DFT results

Task: estimate the PBEsol+D3(BJ) result for Cu2HgGeS2Te2 (Fmm2).
Answer: atomic volume 23 Å3/atom